DFT results

According to harmonic transition-state theory on r2SCAN+rVV10//rev-vdW-DF2, dissociation of adsorbed HF into F* and H* on Mo(110) at a F precoverage of 10.7 nm⁻² (1.12 nm² cell) (remark: the same calculation in rev-vdW-DF2 missed its lab check on clean surfaces' barriers; the layer has a lower arrangement that the search missed; the layer rearranges into a higher form than its reference, and a lower one may exist; any barrier to entering the layer is left out) has a log10 of the probability of reaction per impinging gas molecule at 300 °C, provided the layer does not block it of -0.4. According to r2SCAN+rVV10//rev-vdW-DF2, the reaction Ni(iPr-dad)2(g) + 2 SiH3N(CH3)2(g) → NiSi2(s) + iPr-dad(g) + CH3CHCH2(g) + 5/3 CH2CCH2(g) + 4 HCN(g) + 26/3 H2(g) (iPr-dad: 1,4-diisopropyl-1,4-diazabutadiene) (remark: this method missed its lab check, putting depositions too far uphill) has a ΔEel for the reaction of 12.56 eV, a Gibbs reaction energy at 200 °C, all gases at 1 bar each of 1.53 eV, a Gibbs reaction energy at 300 °C, all gases at 1 bar each of -0.37 eV and a Gibbs reaction energy at 400 °C, all gases at 1 bar each of -2.28 eV. At the RPBE ΔSCF on r2SCAN+rVV10 geometries level, an O atom (bonded to C, and to Si of the surface; accepting an H bond from O) of intact adsorbed acetylacetone (enol) on pristine NiSi(010) in the Pnma setting with b as the smallest lattice parameter (coverage 0.89 per nm²) (remark: not checked against measurements; the thin slab distorts; the surface is metastable, as it has a lower form) shows a core-level O 1s binding-energy shift (relative to O bonded to C in gaseous Hacac, after adding the adsorbate-free surface's work function) of -0.28 eV. According to ωB97M-V//r2SCAN+rVV10, OH adsorbed on amorphous SiO2 with 2.1 OSiMe3 and 2.1 OH per nm² (coverage 0.69 per nm², intact) (remark: not checked against measurements; distant slab atoms move, so it may depend on the cell's size; one small patch, and a learned potential made the glass; the surface is metastable, as it has a lower form) has an adsorption energy, defined as E(adsorbate/surface) − E(surface) − E(free adsorbate) of 0.17 eV. According to rev-vdW-DF2, an ordered monolayer of the phosphonic acid C12H27O3P (R-PO(OH)2 → RPO3H* + H*, R = dodecyl, H* on a surface anion) on bare monoclinic ZrO2(-111) (4.51 molecules per nm², 2 per cell) (remark: this kind of calculation missed its lab check; such changes were mostly too negative; a proton has passed between the heads, so the equation gives their average form) has a ΔΦ (vacuum level shift, no band bending) of -1.06 eV. At the r²SCAN level, an O atom (bonded to 4 Zn; 2.93 Å from the defect) at an O vacancy (charge 0; the missing O was bonded to 3 In and 2 Zn; nearest metals In at 1.5 Å, Zn at 2.2 Å, Zn at 2.3 Å, In at 2.6 Å and In at 2.6 Å) in amorphous InZnO_x (In/Zn = 1/5) (remark: such values missed their lab check; a learned potential made the glass) shows a nuclear quadrupole coupling constant C_Q of ¹⁷O of 3.56 MHz and a ηQ of 0.84. According to HSE06, Zn replacing In (Zn_In) in bixbyite In₂O₃ in No. 206 (charge 0, spin 1/2, on the In site with 6 O at a mean 2.19 Å, about C2 symmetry, nucleus: In with 6 O at 2.12 to 2.24 Å, 2.24 Å from the atom with the most spin, mean of 2 alike) (remark: a lower, rearranged state exists; the isotropic part lacks core polarization) has an isotropic hyperfine coupling constant a_iso for ¹¹⁵In of -65.5 MHz and an axial hyperfine parameter b for indium-115 (with A∥ = a + 2b) of -0.95 MHz. According to ωB97M-V/C-PCM//B3LYP-D4, HF-mediated Si–Ge bond scission in the SiGe model cluster SiH(SiH₃)₂-GeH₃ in water (3 further explicit waters, etchant at 1 mol/L, associative path) (remark: this method missed its lab check; in ωB97M-V/SMD it lies below a neighboring minimum, so is no barrier from that side) has a ΔG‡(TS1) relative to separated reactants (Si–F formation + 2 H transfers, 25 °C) of 87.5 kJ mol⁻¹ and a relative Gibbs energy of the third transition state (hydrogen transfer, 25 °C, separated reactants = 0) of 104.2 kJ mol⁻¹. According to r2SCAN+rVV10, wurtzite GaN with La on 4.17% of the cation sites (stress-free, one quasi-random Ga46La2N48 cell, uniform polarization reversal through the layered hexagonal structure) (remark: not checked against measurements) has a polarisation switching barrier of 469.0 meV per formula unit, a ΔE between final and initial polarization states, E_final − E_initial, with dopants kept on their original sites of 0.0 meV per formula unit and a ferroelectric polarization Ps along c, half of the total reversal 2P_s of 131.0 μC/cm². At the HSE06 level, a vacancy complexed with interstitial H (V_C–Hᵢ) in diamond (C) (in its lowest form at each charge) shows a Fermi level above EV at which the stable charge state changes between +1 and 0, for a hydrostatic volume change of -1.5% of 0.565 eV, a Fermi level above EV at which the stable charge state changes between +1 and 0, for a hydrostatic volume change of +1.5% of 0.548 eV, an ε(+1/0) − E_VBM at -2% (001) biaxial strain, lowest-energy orientation of 0.399 eV, an ε(+1/0) − E_VBM at +2% (001) biaxial strain, lowest-energy orientation of 0.233 eV, an ε(+1/0) − E_VBM for the lowest-energy orientation under [110] uniaxial stress at -1% strain of 0.524 eV and an ε(+1/0) − E_VBM for the lowest-energy orientation under [110] uniaxial stress at +1% strain of 0.509 eV. At the transition-state theory with Eckart tunneling on r2SCAN-D4//ωB97X-D3(BJ) level, the exchange reaction TiBr₄(g) + Zn(C₂H₅)₂(g) → Ti(C₂H₅)Br₃(g) + Zn(C₂H₅)Br(g) (remark: not checked against measurements; part of the path wasn't followed, so the barrier may be higher; overstated, as the saddle lies below the reactants) shows a log10 of the high-pressure-limit rate constant (cm³ molecule⁻¹ s⁻¹) at 100 °C of -16.9, a log10 of the high-pressure-limit rate constant (cm³ molecule⁻¹ s⁻¹) at 200 °C of -16.6, a log10 of the high-pressure-limit rate constant (cm³ molecule⁻¹ s⁻¹) at 300 °C of -16.3 and a log10 of the high-pressure-limit rate constant (cm³ molecule⁻¹ s⁻¹) at 400 °C of -16.1. At the rev-vdW-DF2//r2SCAN+rVV10 level, AlMe2Cl adsorbed on Si(100)-(2×1), with one F on each dimer atom (coverage 0.85 per nm², intact) (remark: not checked against measurements; counts from the monomer, though the vapour can be largely dimers; at best metastable, as a reacted form is lower in r2SCAN+rVV10) shows an adsorption energy, defined as E(adsorbate/surface) − E(surface) − E(free adsorbate) of -0.77 eV. According to r²SCAN, a Zn atom (bonded to 4 O; 2.44 Å from the defect) at interstitial H (charge +1; as a hydroxyl; nearest metals Ga at 2.3 Å, Zn at 2.4 Å, Ga at 2.5 Å, Zn at 2.7 Å and Ga at 2.9 Å) in amorphous indium gallium zinc oxide with an atomic ratio of In:Ga:Zn = 1:2:1 (remark: not checked against measurements; a learned potential made the glass; without the cell's charged background, about 0.2 eV higher per unit of positive charge; with the core hole its sign may differ) has a Zn 1s binding energy shift in the initial-state approximation, relative to the Zn mean in the pristine film of 0.46 eV and an initial-state Zn 1s core-level binding energy shift relative to the same atom in the defect-free structure of 0.38 eV. According to PBEsol, S substituting for Si at the coincidence interface of tetragonal MoSi2(110) with Si-terminated 3C-SiC(111) (one solute atom per 0.71 nm², matched at 4:9 surface cells, rotated by 0.1°, SiC strained by -2% and -2.3%) (remark: the same calculation in r2SCAN missed its lab check; an idealized interface, with no sites tried inside the SiC) has an effect of solute on work of separation, per solute atom, Rice-Wang (positive = cohesion-enhancing, negative = embrittling), MoSi₂-side fracture surface carrying the solute of -0.09 eV. At the HSE06 (partly with r2SCAN force constants) + T-matrix and Boltzmann transport level, Pd replacing Ga (Pd_Ga) in zinc-blende GaAs in No. 216 (charge -1, no free-carrier scattering, 1e20 defects/cm³, 300 K, relaxation-time approximation) (remark: the same calculation in r2SCAN missed its lab check on dopants that give free carriers; the defect's scattering is probably a little low; rough, as its electronic state depends on the k-points; rough, as an atom is too loosely held to be harmonic; the force constants are rough) shows a frequency up to which the spectral thermal conductivity integrates to 50% of κ_lat of 2.1 THz and a phonon mean free path at 50% cumulative thermal conductivity of 77 nm. At the r2SCAN-D4//ωB97X-D3(BJ) level, the gas-phase dissociative electron attachment e⁻ + nPrNH2 → nPr + NH2⁻ (parent molecule: propylamine) (remark: not checked against measurements) shows a thermochemical onset at 0 K of 2.72 eV.